Simulation summary

Q: What does DFT-r2SCAN give for monoclinic Na3Al(HPO4)(PO4)(OH) (C2/m)?
A: The electric field gradient Vzz at Al is 1.44 ×10²¹ V/m², the (Vxx − Vyy)/Vzz at the Al site is 0.79, the absolute value of the nuclear quadrupole coupling constant of aluminum is 5.12 MHz and the maximum aluminum nuclear quadrupole resonance (NQR) frequency is 1.40 MHz.

Q: What does r2SCAN+rVV10 give for tetragonal Zr2GeSiTe2 (P-4m2)?
A: The reflectance (λ = 450 nm) is 42 %, the reflectance (λ = 550 nm) is 40 %, the reflectance (λ = 633 nm) is 37 % and the reflectance (λ = 650 nm) is 37 %.

Task: estimate the r2SCAN+rVV10 result for monoclinic C6H4N2O7U (C2).
Answer: Bader partial charge averaged over U sites 3.11 e, Bader partial charge averaged over C sites 0.98 e, Bader partial charge averaged over O sites -1.15 e, Bader partial charge averaged over N sites -1.28 e and Bader partial charge averaged over H sites 0.40 e

Q: What does DFT-r2SCAN give for orthorhombic GdRu2Al10 (Cmcm)?
A: The number of 5d electrons per gadolinium atom in filled states is 2.4, the occupied Gd 5d band center relative to the Fermi level is -2.59 eV, the number of 4f electrons per gadolinium atom in filled states is 7.0, the occupied Gd 4f band center relative to the Fermi level is -5.25 eV, the number of 4d electrons per ruthenium atom in filled states is 7.7 and the occupied Ru 4d band center relative to the Fermi level is -2.71 eV.